Computed values

crystal; symmetry; method; bulk modulus B_0 [GPa]
Mg4In3Ga2; C2/m; r2SCAN; 50
La2ZnSi3; P-6m2; r2SCAN; 82
Nb2Fe; I4/mcm; r2SCAN; 178
CrZn6; Fm-3m; r2SCAN; 84